## tetragonal YSi₂(001)/cubic YPd₃(100) junction
r2SCAN+rVV10 results
work of separation (WoS): 4.74 J m-2
minimum distance across the interface d_min: 2.36 Å
contact potential difference: -0.199 eV